ordered InP₀.₃₇₅As₀.₆₂₅ (Amm2), 54% unlike-species pairs, Amm2 ordering | LAK (remark: doubtful: it includes the strain energy of another functional's geometry) | ΔE relative to the Amm2 ordered structure (42% unlike pairs): 0.637 meV atom⁻¹